Computed values

| formula | space group | theory | result |
|---|---|---|---|
| AlSe2Tl | No. 140 | r2SCAN+rVV10 | effective mass of holes in the a–b plane 0.40 mₑ; c-axis hole mass m_h,c 3.8 mₑ |
| TlEuMo2O8 | P4/nnc | r2SCAN meta-GGA | effective mass of holes in the a–b plane 3.9 mₑ; c-axis hole mass m_h,c 3.0 mₑ |
| AuNa5O4 | No. 12 | r2SCAN meta-GGA | [101] hole mass 1.7 mₑ; m*_h,b 3.6 mₑ; [10−1] hole mass 13 mₑ |
| F4InTi | No. 15 | r2SCAN+U | m*_h,b 4.2 mₑ; m_h* (3° from c) 4.5 mₑ; hole effective mass m_h* at 3° from the (100) normal 40 mₑ |
| Ba3MgO6Rh | No. 167 | r2SCAN meta-GGA | effective mass of holes in the a–b plane 5.3 mₑ; c-axis hole mass m_h,c 1.8 mₑ |
| CrGdO6V | No. 9 | r2SCAN+U | m_h* (18° from c) 6.0 mₑ; hole effective mass m_h* at 18° from the (100) normal 7.2 mₑ; m*_h,b 23 mₑ |
| MgIn2(BO3)2 | P-1 | r2SCAN meta-GGA | hole effective mass m_h* at 3° from [010] 1.2 mₑ; hole effective mass m_h* at 21° from the (100) normal 2.6 mₑ; valence-band hole effective mass at an angle of 16° to the reciprocal axis c* 11 mₑ |
| SrFe12O19 | P63/mmc | r2SCAN+U | effective mass of holes in the a–b plane 2.0 mₑ |
| Na2PuS3 | No. 12 | r2SCAN meta-GGA | m*_h,b 0.58 mₑ; hole mass m_h at 5 degrees from [101] 5.0 mₑ; hole mass m_h at 4 degrees from [10−1] 5.7 mₑ |
| AgCl6KY | No. 5 | r2SCAN+rVV10 | m*_h,b 3.0 mₑ; hole effective mass along the a axis 20 mₑ |
| In(IO3)2(OH)·H2O | No. 2 | r2SCAN+rVV10 | hole mass m_h at 15 degrees from [11−1] 4.2 mₑ; hole mass m_h at 9 degrees from [111] 9.8 mₑ; hole mass m_h at 15 degrees from [1−10] 21 mₑ |
| BiK3Np2Se6 | No. 12 | r2SCAN+rVV10 | hole effective mass along the a axis 4.2 mₑ; hole effective mass perpendicular to the ab plane 44 mₑ |